Calculated properties

δ-MoN (P63mc)
functional: rev-vdW-DF2
remark: not checked against measurements
enthalpy of formation at 298 K from solid Mo and N2 gas at 1 bar (harmonic approximation): -0.573 eV/atom

TiO (P-62m)
functional: optB88-vdW//rev-vdW-DF2
remark: not checked against measurements
enthalpy of formation at 298 K from solid Ti and O2 gas at 1 bar (harmonic approximation): -2.810 eV/atom